{"compound": "LuSe₂", "space_group": "C2/m", "method": "r2SCAN", "avg. NN distance at the Lu site (6 neighbors) [Å]": 2.819}
{"compound": "Ca₂LaLuCu₂Se₆", "space_group": "Pm", "method": "HSE06", "avg. NN distance at the Lu site (6 neighbors) [Å]": 2.837}